Calculated properties

compound	case	theory	remark	vacuum level difference between the polar faces (positive minus negative) [eV]
vacuum-separated Hf<sub>0.5</sub>Zr<sub>0.5</sub>O<sub>2</sub> (001) slab containing 6 cation planes and constructed from the non-centrosymmetric orthorhombic structure (space group Pca2_1)	polar axis along c, alternating Hf/Zr layers, uptake of 1 HCl per 26 Å² on each face, face polarity labels taken from the as-cut slab	PBEsol on r2SCAN+rVV10 geometries	not checked against measurements; the film left that phase as it relaxed, and what it became depends on the search; sensitive to the arrangement of H	0.40